Computed values

Crystal & Space group & Theory & Result \\
\hline
TiCoZn & P4mm & DFT (r2SCAN) & fractional change in magnetic moment per fractional change in volume 1.56; incompressibility K 132 GPa \\
Cr3NiSb4 & P-3m1 & DFT (r2SCAN) & net magnetization 0.32 T; spin polarization of the density of states at the Fermi level 51 % \\